Computed values

binary-encounter-Bethe (BEB) theory on G0W0 levels//ωB97X-D3(BJ) run on gaseous AlCl2(SMe), name: dichloro(methanethiolato)aluminium (remark: not checked against measurements) finished: electron energy at the peak of the ionization cross section = 66 eV
optB88-vdW//rev-vdW-DF2 run on chemisorbed atomic N on an Ru(0001) surface carrying 1.9 × 10¹⁴ cyclohexa-1,3-diene molecules per cm², 1.59 nm² cell, chd: 1,3-cyclohexadiene (remark: the same calculation in rev-vdW-DF2 missed its lab check on clean surfaces) finished: formation energy (against NH3(g) and H2(g)) = -0.34 eV
r2SCAN meta-GGA run on amorphous In-Zn oxide (In:Zn = 1:3), O atom (bonded to 4 Zn; 3.76 Å from the defect) at an O vacancy holding one H (charge -1; as H on metal; the missing O was bonded to 1 In and 3 Zn; nearest metals In at 1.7 Å, Zn at 1.9 Å, Zn at 2.0 Å, Zn at 2.2 Å and Zn at 3.1 Å) (remark: not checked against measurements; a learned potential made the glass; it may ionize in a larger cell; metals trap two of the electrons, and in HSE06 such forms are almost never as stable as charge +1; without the cell's charged background, about 0.2 eV higher per unit of positive charge; with the core hole its sign may differ) finished: initial-state O 1s binding-energy shift (relative to its element's mean in the defect-free film) = -0.04 eV, initial-state O 1s binding-energy shift (relative to the same atom without the defect) = -0.03 eV
r2SCAN meta-GGA run on amorphous In-Ga oxide (In:Ga = 1:1), Ga atom (bonded to 4 O; 2.56 Å from the defect) at interstitial H (charge -1; as a hydroxyl; nearest metals Ga at 2.3 Å, Ga at 2.6 Å, In at 2.6 Å, Ga at 2.7 Å and In at 2.7 Å) (remark: such values missed their lab check; a learned potential made the glass; metals trap two of the electrons, and in HSE06 such forms are almost never as stable as charge +1; includes a lasting rearrangement of the glass) finished: quadrupole coupling C_Q of ⁷¹Ga = -15.1 MHz, field-gradient asymmetry η = 0.55
r²SCAN with HSE06 band edges run on tausonite (strontium titanate), Pt at an interstitial site (remark: a lower state may be missing; a charge may not be stable; such peaks were too low in GaN) finished: emission peak if radiative (electron capture at charge +3) = 1.85 eV
LAK on r²SCAN geometries run on I-doped cubic ZnS (F-43m) with 1.56% of the S sites substituted (4.0×10²⁰ cm⁻³), without spin-orbit coupling, periodic arrangement of neutral dopant atoms, undoped bulk r2SCAN cell dimensions (remark: the same calculation in HSE06 missed its lab check) finished: calculated change in the band gap (undoped host with as many electrons in jellium) = -0.001 eV, rise of the absorption edge (undoped host with as many electrons in jellium) = 0.741 eV, optical effective mass (undoped host with as many electrons in jellium) = 0.375 m_e, unscreened plasma energy (undoped host with as many electrons in jellium) = 1.21 eV
rev-vdW-DF2 run on bilayer of BiTeI (Te-Bi-I from the bottom) in AbC CaB stacking, bottom-up stacking notation, uppercase anions (remark: not checked against measurements) finished: electrostatic potential step (vacuum above minus below) = -720.6 mV
HSE06-D3(BJ)//r²SCAN+rVV10 run on (0001) surface of β-Si3N4 terminated by OH (6.0 nm⁻²) and NH (6.0 nm⁻²), etch step (*N)2(*NH)SiF + HF(g) → (*N)2SiF2···*NH2 (HF adding across the Si-N back bond (to *NH), with a neighbouring group of the surface as the proton's relay), simulation cell of 1.50 nm² (remark: not checked against measurements; the surface is metastable, as it has a lower form) finished: adsorption energy before reaction (negative if bound) = -0.56 eV